Calculated properties

α-cristobalite SiO2(101) with 4.9 NH2 per nm², etch step (*O)3Si(NH2) + HCl(g) → (*O)3SiCl + NH3(g) (HCl replacing NH2), 1.63 nm² cell / transition-state theory on rev-vdW-DF2//r2SCAN+rVV10 (remark: r2SCAN+rVV10 missed its lab check on barriers; a higher saddle may lie on the way; a lower path may exist; a proton is already shared or passed in the adsorbed state; the saddle covers only a later part of the step; the surface is metastable, as it has a lower form) / log₁₀ of the surface reaction rate constant k (s⁻¹) from the adsorbed state at 25 °C: -8.7 / log₁₀ of the surface reaction rate constant k (s⁻¹) from the adsorbed state at 250 °C: 0.8 / log₁₀ of the surface reaction rate constant k (s⁻¹) from the adsorbed state at 600 °C: 5.9
H-terminated Si(111), reaction Ga(CH3)3(g) + H* → Ga(CH3)2* + CH4(g) (exchange with a surface group; the two bonds swap partners) at a surface Si atom, 1.15 nm² slab cell / transition-state theory on ωB97M-V//r2SCAN+rVV10 with a CCSD(T) cluster correction (remark: not checked against measurements) / log10 k (s⁻¹) for barrier crossing from the adsorbed state, 800 °C: 5.2 / log10 k (s⁻¹) for barrier crossing from the adsorbed state, 1000 °C: 6.2